Computed values

BEEF-vdW predicts that As substituting for N (next to 2 Mg and 4 Zr) in MgZr3N4 in I4/mmm (1 in 20) has a DOS near EF (about ±0.4 eV) of 0.225 states/eV per atom.
r2SCAN gives the point defect Hf(Nb) in Nb₂Ta₆Ti in No. 164 (1 in 8) a DOS near EF (about ±0.4 eV) of 1.331 states/eV per atom.
r2SCAN+rVV10 gives the neutral point defect v(Ti) (site 2 of 2) in Ti₄Ba₃O₉ in No. 166 (32-atom cell) a DOS near EF (about ±0.4 eV) of 0.219 states/eV per atom, a degree of spin polarisation around EF of 69.74 %, a total magnetization of the cell of 3.998 μ_B and a largest local magnetic moment (spin contribution) of 0.592 μ_B.
HSE12s predicts that the neutral point defect Ag(Pd) (site 1 of 4) in Ag₂Pd₉Sc in No. 123 (24-atom cell) has a DOS near EF (about ±0.4 eV) of 0.505 states/eV per atom.
PBEsol gives Al₅CoTi in No. 123 a DOS near EF (about ±0.4 eV) of 0.430 states/eV per atom.
HSE06 predicts that the point defect Si(As) in Ag₄BaAs₂ in No. 136 (1 in 8) has a DOS near EF (about ±0.4 eV) of 0.191 states/eV per atom.
PBEsol gives a neutral Au-on-Mg antisite in MgAu5Al in P4/mmm (28-atom cell) a DOS near EF (about ±0.4 eV) of 0.309 states/eV per atom.
LDA gives Nb7Rh in R-3m a DOS near EF (about ±0.4 eV) of 0.908 states/eV per atom.